| Crystal | Space group | Functional | Remark | Formation energy [eV/atom] |
|---|---|---|---|---|
| TaLaSr₂O₆ | C2/m, No. 12 | DFT-HSE06 | - | -3.22 |
| Co₂PdFe₂Mn | P4mm, No. 99 | r2SCAN+rVV10 | doubtful: it relaxed to a cell whose proportions differ from the given one's by over 8% | -0.23 |
| CrCa₂O₄ | I4/mmm, No. 139 | DFT (LDA) | doubtful: it includes the strain energy of another functional's geometry | -2.95 |
| WV₂Ge₂ | P4/mbm, No. 127 | PET-OMat-S (machine-learned potential) | - | -0.08 |